DFT results

r²SCAN on HSE06 geometries run on alpha-Al2O3 [R-3c], Si on Al's site next to a vacancy of Al, charge 0, spin 1, about C1 symmetry, nucleus: Al with 6 O at 1.80 to 2.07 Å, 1.94 Å from the atom with the most spin, mean of 2 alike (remark: the isotropic part lacks core polarization) finished: ²⁷Al Fermi contact coupling A_iso = -7.46 MHz, ²⁷Al dipolar hyperfine coupling b (A_∥ = a_iso + 2b) = 0.56 MHz
r²SCAN on HSE06 geometries run on wurtzite AlN [P63mc], interstitial N, charge 0, spin 1/2, about Cs symmetry, nucleus: Al with 4 N at 1.84 to 1.88 Å, 2.56 Å from the atom with the most spin, mean of 2 alike (remark: the isotropic part lacks core polarization) finished: ²⁷Al Fermi contact coupling A_iso = 60.8 MHz, ²⁷Al dipolar hyperfine coupling b (A_∥ = a_iso + 2b) = 7.18 MHz
r²SCAN on HSE06 geometries run on beta-Si3N4 [P63/m], Al on Si's site next to interstitial O, charge 0, spin 1/2, about C1 symmetry, nucleus: Al with 4 N at 1.80 to 1.99 Å and 1 O at 1.99 Å, part of the defect, 1.99 Å from the atom with the most spin (remark: the isotropic part lacks core polarization) finished: ²⁷Al Fermi contact coupling A_iso = -16.7 MHz, ²⁷Al dipolar hyperfine coupling b (A_∥ = a_iso + 2b) = 0.54 MHz